Relaxed structures from a DFT study of the reaction SiH(CH3)3* → SiH(CH3)2* + CH3* on Ir(111) precovered with 7.8 Cl per nm²

They can include metastable forms and reference structures, such as a clean host or a free molecule. Learned potentials proposed many of the starting structures, and made any amorphous part.

A slab (Cl8Ir96), relaxed in rev-vdW-DF2 with the first 64 atoms held:
104
Lattice="10.9144 0 0 -5.4572 9.4522 0 0 0 30" pbc="T T F"
Ir 1.364 0.788 6
Ir 4.093 0.788 6
Ir 6.822 0.788 6
Ir 9.55 0.788 6
Ir 0 3.151 6
Ir 2.729 3.151 6
Ir 5.457 3.151 6
Ir 8.186 3.151 6
Ir -1.364 5.514 6
Ir 1.364 5.514 6
Ir 4.093 5.514 6
Ir 6.822 5.514 6
Ir -2.729 7.877 6
Ir 0 7.877 6
Ir 2.729 7.877 6
Ir 5.457 7.877 6
Ir 0 0 8.228
Ir 2.729 0 8.228
Ir 5.457 0 8.228
Ir 8.186 0 8.228
Ir -1.364 2.363 8.228
Ir 1.364 2.363 8.228
Ir 4.093 2.363 8.228
Ir 6.822 2.363 8.228
Ir -2.729 4.726 8.228
Ir 0 4.726 8.228
Ir 2.729 4.726 8.228
Ir 5.457 4.726 8.228
Ir -4.093 7.089 8.228
Ir -1.364 7.089 8.228
Ir 1.364 7.089 8.228
Ir 4.093 7.089 8.228
Ir 0 1.575 10.456
Ir 2.729 1.575 10.456
Ir 5.457 1.575 10.456
Ir 8.186 1.575 10.456
Ir -1.364 3.938 10.456
Ir 1.364 3.938 10.456
Ir 4.093 3.938 10.456
Ir 6.822 3.938 10.456
Ir -2.729 6.301 10.456
Ir 0 6.301 10.456
Ir 2.729 6.301 10.456
Ir 5.457 6.301 10.456
Ir -4.093 8.665 10.456
Ir -1.364 8.665 10.456
Ir 1.364 8.665 10.456
Ir 4.093 8.665 10.456
Ir 1.364 0.788 12.684
Ir 4.093 0.788 12.684
Ir 6.822 0.788 12.684
Ir 9.55 0.788 12.684
Ir 0 3.151 12.684
Ir 2.729 3.151 12.684
Ir 5.457 3.151 12.684
Ir 8.186 3.151 12.684
Ir -1.364 5.514 12.684
Ir 1.364 5.514 12.684
Ir 4.093 5.514 12.684
Ir 6.822 5.514 12.684
Ir -2.729 7.877 12.684
Ir 0 7.877 12.684
Ir 2.729 7.877 12.684
Ir 5.457 7.877 12.684
Ir 5.477 0.002 14.946
Ir -1.36 2.367 14.882
Ir 1.375 2.36 14.914
Ir 4.116 2.366 14.947
Ir -2.715 4.711 14.91
Ir 0.011 4.744 14.903
Ir 5.449 4.707 14.91
Ir -4.087 7.092 14.896
Ir -1.381 7.084 14.89
Ir 1.369 7.083 14.886
Ir 4.12 7.084 14.936
Ir -5.441 9.45 14.893
Ir -2.708 9.447 14.926
Ir 2.726 9.451 14.877
Ir 6.835 2.367 14.961
Ir 2.73 4.72 14.954
Ir 0.051 1.566 17.043
Ir -2.721 6.296 17.04
Ir 4.139 8.65 17.041
Ir 2.745 1.566 17.068
Ir 8.197 1.588 17.075
Ir 1.359 3.946 17.109
Ir 6.84 3.907 17.093
Ir -1.335 3.95 17.094
Ir -0.021 6.324 17.058
Ir 2.735 6.295 17.095
Ir 5.449 6.307 17.075
Ir 1.402 8.648 17.07
Ir -4.068 8.671 17.149
Ir -1.361 8.662 17.093
Ir 5.482 1.557 17.164
Ir 4.075 3.935 17.162
Cl 9.552 0.879 18.981
Cl 6.795 5.456 18.997
Cl -0.904 7.422 19.122
Cl 2.32 7.499 19.135
Cl -0.007 3.956 19.161
Cl 5.766 1.393 19.45
Cl 3.781 4.013 19.453
Cl -3.971 8.833 19.464
